DFT results

Al₀.₃₇₅In₀.₆₂₅P/Cd₀.₆₂₅Zn₀.₃₇₅S heterojunction on Ge(110)
functional: HSE06 with spin–orbit coupling
VBM of Al0.375In0.625P relative to Cd0.625Zn0.375S: 0.918 eV
computed energy gap of Al0.375In0.625P: 2.075 eV
computed energy gap of Cd0.625Zn0.375S: 2.442 eV

bilayer of NbS₂Cl₂
functional: r2SCAN+rVV10
layer-breathing force constant per unit area (Kz): 46.8 GPa/nm
shear-mode force constant per unit area: 11.8 GPa/nm
vertical gap between the layers' outermost atomic centres: 2.189 Å

crystalline TaWN2 on amorphous HfO2 with 7 O/nm² between them
functional: r2SCAN meta-GGA
remark: a learned potential made the glass
Φm of the separated electrode: 6.398 eV

ZrIr₃(100)/monoclinic Al₂O₃(100)
functional: r2SCAN+rVV10
shortest interatomic distance across the interface: 2.27 Å
dipole-induced potential shift at the interface: 1.56 eV

single-layer GeS on a Pt(110) electrode
functional: r2SCAN+rVV10 with HSE06 band edges
remark: the sheet didn't stay whole; this method failed a lab check: a barrier's change between two contacts, against spectra
n-type Schottky barrier height: 1.001 eV
p-type Schottky barrier height: 1.399 eV

titanium substitution for cobalt at the seven-fold CoSi₂(001)/Si(001) interface, 1.69×10¹⁴ per cm²
functional: HSE06 hybrid DFT
remark: another sort of site lies lower; a lone dopant may differ; an idealized interface; the same calculation in r2SCAN failed its lab check
Schottky barrier height change for electrons relative to the clean interface: -0.18 eV

NbB(111)/Th₃P₄(110)
functional: r2SCAN+rVV10
remark: this method failed a lab check: work of separation
separation work: 2.51 J m-2

substitutional Se on the Ge/Si site at the Ti₅Si₃(0001)/Si₀.₅Ge₀.₅(111) interface, 1.88×10¹⁴ per cm²
functional: r2SCAN meta-GGA
remark: another sort of site lies lower; the contact is strongly strained; a lone dopant may differ; an idealized interface; this method failed its lab check
substitutional impurity energy on the silicon site in the second atomic plane of Ti₅Si₃, referenced to the principal interface site: 0.00 eV
E_rel of an interstitial in the Ti₅Si₃ interior vs. the main interface site: -1.64 eV
energy for Si-site substitution in the Ti₅Si₃ interior with respect to the main interfacial site: 0.71 eV

BAs(110)/AlF₃(011̄2)
functional: r2SCAN+rVV10
separation work: 0.69 J m-2
shortest interatomic distance across the interface: 1.52 Å
dipole-induced potential shift at the interface: -0.66 eV

BP(110)/YNiBi(110)
functional: r2SCAN+rVV10
separation work: 2.06 J m-2
shortest interatomic distance across the interface: 2.15 Å
dipole-induced potential shift at the interface: 1.72 eV

Ti₂GaN(0001)/ZnTiO₃(0001)
functional: r2SCAN+rVV10
shortest interatomic distance across the interface: 2.09 Å
dipole-induced potential shift at the interface: 1.53 eV

C substituting for As at the In₀.₅Al₀.₅As/In₀.₅Ga₀.₅As(001) heterointerface, 1.44×10¹⁴ per cm²
functional: r2SCAN meta-GGA
interface segregation energy with respect to a bulk-like site in In₀.₅Ga₀.₅As: -0.20 eV
interface segregation energy with respect to a bulk-like site in In₀.₅Al₀.₅As: -0.06 eV
partitioning energy (bulk In₀.₅Al₀.₅As minus bulk In₀.₅Ga₀.₅As): -0.15 eV

amorphous Ca₀.₈Sc₀.₂O₁.₁/GaN
functional: dielectric-dependent PBE0
remark: a learned potential made the glass
computed insulator band gap: 5.098 eV

film of crystalline TaTiC₂ on amorphous HfO₂, with 4.5 interfacial O atoms per nm²
functional: r2SCAN meta-GGA
remark: a learned potential made the glass; this method failed its lab check
metal gate effective work function: 3.634 eV

Pt(110)/MnF₂(100)
functional: r2SCAN+rVV10
shortest interatomic distance across the interface: 2.22 Å
dipole-induced potential shift at the interface: -0.41 eV

cubic CuI(110)/cubic CdSe(110) heterostructure
functional: r2SCAN+rVV10 with HSE06 band edges
remark: not checked against measurements
VBM of CuI relative to CdSe: 0.70 eV
CBM of CuI relative to CdSe: 1.86 eV

NiAl on α-Ga2O3(0001)
functional: r2SCAN with HSE06 band edges
remark: this method failed its lab check
n-type Schottky barrier height: 0.03 eV
p-type Schottky barrier height: 4.60 eV

3C-SiC(110)/LaS interface
functional: r2SCAN with HSE06 band edges
remark: this method failed its lab check
n-type Schottky barrier height: 0.58 eV
p-type Schottky barrier height: 1.65 eV

Ga_Ge or Ga_Si substitutional defect at the C49-TiSi₂(010)/Si₀.₅Ge₀.₅(001) interface, 0.81×10¹⁴ per cm²
functional: r2SCAN meta-GGA
remark: a nearly equal site gives another shift; the Fermi level reaches a band edge; an idealized interface; this method failed its lab check
Schottky barrier height change for electrons relative to the clean interface: 0.10 eV

Si-ended W₅Si₃(110)/Cu₃Au(111) interface
functional: r2SCAN+rVV10
ideal work of separation (W_sep): 2.73 J m-2
work of adhesion (capped at twice the metal surface energy): 2.73 J m-2
vertical distance across the interface: 1.61 Å

P substituting for Ge or Si at the Ge/Si(001) heterointerface, 1.69×10¹⁴ per cm²
functional: HSE06 hybrid DFT
energy change on moving the impurity from the main interface site to a substitutional site in the silicon interior: -0.03 eV
dopant energy on the Si lattice site in the third Si atomic layer from the interface, relative to the primary interface site: 0.00 eV
E_rel (substitutional, Si atomic layer 2, main interface site = 0): 0.05 eV
energy change on moving the impurity from the main interface site to a substitutional site in the germanium interior: 0.28 eV

InAlP₂(001)/Nb interface
functional: r2SCAN with HSE06 band edges
remark: this method failed a lab check: a barrier's change between two contacts on one III–V crystal; this method failed a lab check: a barrier's change between two nitrides or other such compounds on Si or Ge
n-type Schottky barrier height: 1.13 eV
p-type Schottky barrier height: 1.11 eV

Si(100)/Pd₅In₃ interface
functional: r2SCAN with HSE06 band edges
remark: this method failed its lab check
n-type Schottky barrier height: 0.58 eV
p-type Schottky barrier height: 0.54 eV

LiF(110)/Rh(111) interface
functional: r2SCAN+rVV10
vertical distance across the interface: 2.41 Å